Al2 As1 Ga2 In2 N5 [C2, monoclinic] was studied in DFT (PBEsol), where its density of states within about 0.4 eV of the Fermi level equals 0.081 states/eV per atom. Within hybrid DFT (HSE06), tetragonal barium tungstate (+6.75% shear deformation between [001] and [110]) is found to have a mean distance to the nearest neighbour of 1.932 Å, a shortest distance from W to its first shell of neighbours of 1.780 Å and a longest distance from W to its first shell of neighbours of 1.785 Å. Hf2TaV3C4 [P-3m1] was studied in WC, where its density of states within about 0.2 eV of the Fermi level equals 0.500 states/eV per atom, its spin polarisation near the Fermi level equals 16.77 % and its largest spin moment on one atom equals 0.737 μB. Within HSEsol, Cu8 In2 Pb1 Sb4 Sn1 [Cmmm, orthorhombic] (lattice fixed to that of Au8In2SnPbSb4) is found to have a theoretical band gap of 0.00 eV. F1 O2 Rb1 Se1 [P21/m, monoclinic] was studied in hybrid DFT (HSE06), where its volume equals 21.3 Å³/atom. Si2GeC3 [Cm] (-1.6% biaxial strain in the (100) plane) was studied in PET-MAD-S 1.6 (machine-learned potential), where its volume equals 10.6 Å³/atom. Within MS-B86bl, Fe5 Ge1 Nb4 [P4/mmm, tetragonal] (remark: doubtful: it includes the strain energy of another functional's geometry) is found to have an energy of formation of -0.08 eV/atom. L10 CoPt [P4/mmm, tetragonal] (under biaxial strain of -1.5% in the (001) plane) was studied in HSE03, where its mean in-plane stress, positive in tension equals -2.295 GPa. Within r2SCAN+D3(BJ), Ag1 I6 Ta1 [C2/m, monoclinic] is found to have an energy of formation of -0.68 eV/atom. Within hybrid DFT (HSE06), Ba2 Cu1 Ir1 O6 [I4/m, tetragonal] (remark: doubtful) is found to have a net moment of 0.20 μB/atom. C14H12N2Se4 [P-1] was studied in r2SCAN+D3(BJ), where its energy of formation equals 0.05 eV/atom. Within OFR2, N1 Ta1 V1 [P4/nmm, tetragonal] is found to have an energy of formation of -1.02 eV/atom. Co5 Mo2 Rh1 [Amm2, orthorhombic] (under biaxial strain of +3% in the (010) plane) was studied in HSE03, where its theoretical band gap equals 0.00 eV. Within r2SCAN+rVV10, Ag1 Ga1 Hg2 S2 Se2 [Cm, monoclinic] (remark: doubtful: it includes the strain energy of another functional's geometry) is found to have an energy of formation of -0.35 eV/atom. Nb3Co3Pt2 [Pmm2] (on the lattice of Mo3Co3Pt2) was studied in hybrid DFT (HSE06), where its theoretical band gap equals 0.00 eV. Within HSE12, Ba1 Mo1 S3 [Pm-3m, cubic] (remark: without LO-TO splitting) is found to have a top optical phonon of 338 cm-1. ordered CoZnSn0.5Si0.5 [Amm2, orthorhombic] was studied in DFT (PBEsol), where its density of states within about 0.2 eV of the Fermi level equals 0.626 states/eV per atom. Within DFT (r2SCAN), Ag2 Ga1 La4 Pb1 [R-3m, rhombohedral] (+3.6% strain along the [11-20] axis, no transverse cell relaxation) is found to have a mean distance to the nearest neighbour of 3.260 Å, a shortest distance from Ag to its first shell of neighbours of 3.245 Å and a longest distance from Ag to its first shell of neighbours of 3.952 Å. Al5 As1 In1 Sb5 [P3m1, trigonal] was studied in hybrid DFT (HSE06), where its theoretical smallest direct gap equals 1.166 eV. Within MACE-MPA-0 (machine-learned potential), Au8 Bi1 In2 [P-1, triclinic] (remark: doubtful) is found to have a bulk modulus of 85 GPa. Cu2 Mo1 [I4/mmm, tetragonal] was studied in DFT (r2SCAN), where its elastic Debye temperature equals 381.1 K. La2Co4MgZn [Amm2] was studied in DFT (r2SCAN), where its density of states within about 0.2 eV of the Fermi level equals 0.737 states/eV per atom, its spin polarisation near the Fermi level equals -15.32 % and its largest spin moment on one atom equals 1.612 μB. Within DFT (r2SCAN), Hf2 N1 O1 Zr6 [Fm-3m, cubic] is found to have a volume of 18.7 Å³/atom. Within DFT (r2SCAN), Ag2CO3 [P21/m] (-1% uniaxial strain along [001]) (remark: doubtful) is found to have a hole mass (harmonic mean over directions) of 1.141 m_e. Within DFT (LDA), Ga2TeS [P4/mmm] is found to have a lowest optical phonon at the zone centre (negative if imaginary) of -134.4 cm⁻¹. Within DFT (PBEsol), Cs2 H6 Li1 Mn1 [P-3m1, trigonal] is found to have a volume of 15.7 Å³/atom. Ba1 Cu3 O4 [Cmmm, orthorhombic] (+2.25% strain along the [001] axis, no transverse cell relaxation) was studied in MACE-MPA-0 (machine-learned potential), where its energy relative to the unstrained cell equals 1.635 meV/atom and its uniaxial stress, positive in tension equals 1.453 GPa. sulfur [I4/mmm, tetragonal] (1 GPa) was studied in optPBE-vdW, where its density of states within about 0.2 eV of the Fermi level equals 0.348 states/eV per atom and its mean Fermi velocity equals 8.313 10⁵ m/s. Within DFT (PBEsol), Hf2 Sn1 V1 [P4/mmm, tetragonal] is found to have a density of states within about 0.2 eV of the Fermi level of 0.882 states/eV per atom and a mean Fermi velocity of 2.901 10⁵ m/s. Within r2SCAN+rVV10, ordered CrTeCl0.5I0.5 [Pmm2, orthorhombic] (lattice fixed to that of Cr2Se2ClI) is found to have a density of states within about 0.2 eV of the Fermi level of 0.171 states/eV per atom, a spin polarisation near the Fermi level of 75.82 % and a largest spin moment on one atom of 3.246 μB. Within DFT (LDA), Ag1 Al2 Au4 Cu1 [R-3m, rhombohedral] is found to have a density of states within about 0.2 eV of the Fermi level of 0.257 states/eV per atom. Within DFT (r2SCAN), Ag1 La5 S8 [I-4, tetragonal] (under biaxial strain of +1.6% in the (100) plane) is found to have a mean electron mass of 0.86 m_e.